{"formula": "BiSSbTe2", "case": "two-dimensional crystal, both in-plane lattice constants changed by -0.5%", "xc": "DFT-PBE", "conduction band minimum below the vacuum level [eV]": 4.3}
{"formula": "CuAlTe2", "case": "sheet, +3% uniaxial strain in its plane, at right angles to a shortest lattice vector", "xc": "optB88-vdW", "conduction band minimum below the vacuum level [eV]": 3.9}
{"formula": "S3Sb2Sc2SeTe2", "case": "two-dimensional crystal", "xc": "DFT-PBEsol", "remark": "doubtful", "conduction band minimum below the vacuum level [eV]": 4.7}
{"formula": "Mo2S3Se", "case": "two-dimensional crystal", "xc": "DFT-PBEsol", "remark": "doubtful", "conduction band minimum below the vacuum level [eV]": 3.9}
{"formula": "W2S3Se", "case": "sheet", "xc": "HSE06@PBE", "remark": "doubtful", "conduction band minimum below the vacuum level [eV]": 3.1}
{"formula": "SSeSn", "case": "two-dimensional crystal", "xc": "DFT-PBEsol", "remark": "doubtful", "conduction band minimum below the vacuum level [eV]": 5.4}
{"formula": "MoS2Se2W", "case": "two-dimensional crystal, both in-plane lattice constants changed by -0.8%", "xc": "DFT-HSE06", "conduction band minimum below the vacuum level [eV]": 3.5}
{"formula": "BN", "case": "sheet, +1% biaxial strain in its plane", "xc": "DFT (LDA)", "conduction band minimum below the vacuum level [eV]": 1.7}
{"formula": "AsBi3Se6", "case": "two-dimensional crystal, uniaxial strain of +1.2% parallel to the shortest primitive vector", "xc": "DFT-r2SCAN", "remark": "doubtful", "conduction band minimum below the vacuum level [eV]": 5.2}
{"formula": "tin disulfide", "case": "two-dimensional crystal, both in-plane lattice constants changed by +4.5%", "xc": "PBEsol+D3(BJ)", "conduction band minimum below the vacuum level [eV]": 5.4}
{"formula": "CdO4Sn3", "case": "two-dimensional crystal", "xc": "PW91", "remark": "doubtful", "conduction band minimum below the vacuum level [eV]": 3.5}
{"formula": "BiSbSeTe2", "case": "two-dimensional crystal", "xc": "DFT-PBEsol", "conduction band minimum below the vacuum level [eV]": 4.5}